When AsPS2Br4 (P1) is calculated with r2SCAN+D4, the volume is 33.1 A^3/atom.
When Cl12Cs4InSb (P4/mmm, No. 123) is calculated with HSE, the calculated bandgap is 2.13 eV.